DFT results

According to rev-vdW-DF2, CH2OH adsorbed on an Ir(111) slab already carrying 2.5 Me-amd per nm² (1.61 nm² cell, Me-amd: N,N'-dimethylacetamidinate) has a net adsorbate charge (Bader partitioning of the electron density) of -0.16 e, a work function change upon adsorption, ΔΦ of -0.09 eV and a wavenumber of the stiffest harmonic adsorbate mode of 3410 cm⁻¹.

At the rev-vdW-DF2 level, atomically adsorbed oxygen on CO-covered NiSi2(111) (Si-terminated, initial CO coverage 7.8/nm²) (simulation cell of 1.15 nm² in the surface plane) (remark: the surface itself rearranges; an adsorbed state may be short-lived; the layer has a lower arrangement that the search missed; the layer is metastable) shows a net adsorbate charge (Bader partitioning of the electron density) of -1.60 e, a work function change upon adsorption, ΔΦ of -0.08 eV and a wavenumber of the stiffest harmonic adsorbate mode of 579 cm⁻¹.

According to rev-vdW-DF2, OH adsorbed on the Mo(321) surface at an ethylbenzene precoverage of 1.2 nm⁻² (1.67 nm² cell, PhEt: ethylbenzene) has a net adsorbate charge (Bader partitioning of the electron density) of -0.63 e, a work function change upon adsorption, ΔΦ of -0.09 eV and a wavenumber of the stiffest harmonic adsorbate mode of 3632 cm⁻¹.

According to rev-vdW-DF2, Cu(P(CH3)3)Cp adsorbed on Al-terminated θ-CuAl2(001) precovered with 21.9 Cu per nm² (simulation cell of 1.83 nm² in the surface plane) (remark: the layer has a lower arrangement that the search missed; the layer is metastable) has a net adsorbate charge (Bader partitioning of the electron density) of 0.01 e, a work function change upon adsorption, ΔΦ of -0.82 eV and a wavenumber of the stiffest harmonic adsorbate mode of 3138 cm⁻¹.